crystal, symmetry, system, measured, functional, remark, result
metallic rhodium, "Fm-3m, no. 225", -, -, DFT-PBEsol, doubtful, mean distance to the nearest neighbour 2.672 Å; mean distance from the Rh site to its 12 nearest neighbours 2.672 Å
AlNbO4, P2/c, -, "AlNbO4 (C2/m): static permittivity 12 (ceramic, microwave frequency)", DFT-PBEsol, -, static dielectric constant 22.6
SbBP₂, "P-3m1, no. 164", -, -, rev-vdW-DF2, -, density of states within about 0.2 eV of the Fermi level 0.278 states/eV per atom
Ba₂AuSbSe₄, "Pmmm, no. 47", -, -, DFT-PBEsol, -, formation energy -0.88 eV/atom
ZrWC, "P3m1, no. 156", ε_biax = -2.25% in the (11-20) plane, -, DFT (r2SCAN), -, volume 14.0 Å³/atom
WMo3S8, P-6m2, -, -, PET-OMAD-S+D3(BJ) (machine-learned potential), -, bulk modulus 82 GPa
Li₂InSb, "P4/mmm, no. 123", ε_biax = +1.6% in the (001) plane, -, PBE+D3(BJ), -, density of states within about 0.2 eV of the Fermi level 0.291 states/eV per atom
In₄V₂O₇, "P-3m1, no. 164", -, -, DFT-PBE, -, hole mass (harmonic mean over directions) 0.274 m_e; shear modulus (Hill average) 9.01 GPa; Young's modulus (Hill average) 24.68 GPa; elastic constant C11 51.66 GPa; elastic constant C12 37.11 GPa